## Ca2Pt2Si (calcium platinum silicide) (C2/c, no. 15), neutral calcium vacancy defect
r²SCAN results
change of the net moment by a vacancy: 0.00 μB

## AgCuZnSiTe4 (I-4), neutral Cu vacancy
r²SCAN+rVV10 results
change of the net moment by a vacancy: 0.00 μB

## cubic perovskite SrSiO3, neutral oxygen vacancy defect
HSE results
change of the net moment by a vacancy: 0.00 μB

## Ti3GeO8 (C222, no. 21), neutral oxygen vacancy defect
HSE results
change of the net moment by a vacancy: 0.00 μB